DFT results

TiSi2(001) (Strukturbericht C54, clean surface), Co atom (bonded to H and 2 C, and to 2 Si and Ti of the surface) of intact adsorbed CoCp2, adsorbed at an areal density of 0.64/nm² / RPBE ΔSCF on r²SCAN+rVV10 geometries (remark: its lab check passed, but had no case like this; the thin slab distorts; the surface is metastable, as it has a lower form; partly dissociated, with a bond stretched by over 18%; its calibration, in a metal, may not carry over; less sure for a transition metal in a compound) / Co 2p3/2 XPS peak position on a Fermi-referenced binding-energy scale calibrated with one measured line 778.12 eV
clean Co(0001), surface Co atom (bonded to H and 9 Co; level with the adsorbate-free surface's top heavy atom; one of 2 alike) beside reacted PhSH (split into C6H5S (on Co) and H (on Co)), adsorbed at an areal density of 1.19/nm² / r²SCAN ΔSCF on r²SCAN+rVV10 geometries (remark: its lab check passed, but had no case like this; its calibration, in a metal, may not carry over; other products may be lower; about the mean of a spin-split line) / Co 2p3/2 XPS peak position on a Fermi-referenced binding-energy scale calibrated with one measured line 778.38 eV
pristine CoSi2(111) terminated by a complete Si–Co–Si triple layer, surface Co atom (bonded to 7 Si, and to C of the adsorbate; 0.4 Å below the adsorbate-free surface's top heavy atom) beside reacted EtCOOH (split into C3H5O (on Co and Si) and OH (on Si)), adsorbed at an areal density of 0.91/nm² / RPBE ΔSCF on r²SCAN+rVV10 geometries (remark: its lab check passed, but had no case like this; its calibration, in a metal, may not carry over; other products may be lower) / Co 2p3/2 XPS peak position on a Fermi-referenced binding-energy scale calibrated with one measured line 778.97 eV
bare W(110), Co atom (in C6H5CoO; bonded to 6 C, and to 3 W of the surface) of the adsorbed product of the step CoCp(CO)2 → Co(C5H5)(CO)* + CO*, coverage 0.88 per nm² / r²SCAN ΔSCF on r²SCAN+rVV10 geometries (remark: its lab check passed, but had no case like this; its calibration, in a metal, may not carry over; the product may have lower forms; less sure for a transition metal in a compound) / Co 2p3/2 XPS peak position on a Fermi-referenced binding-energy scale calibrated with one measured line 778.99 eV
clean RuAl(110) slab, Co atom (in C10H8Co; bonded to 10 C, and to Ru of the surface) of reacted CoCp2 (split into C10H8Co (on Ru) and 2 × H (on Ru)), adsorbed at an areal density of 1.00/nm² / RPBE ΔSCF on r²SCAN+rVV10 geometries (remark: its lab check passed, but had no case like this; its calibration, in a metal, may not carry over; other products may be lower; less sure for a transition metal in a compound) / Co 2p3/2 XPS peak position on a Fermi-referenced binding-energy scale calibrated with one measured line 779.29 eV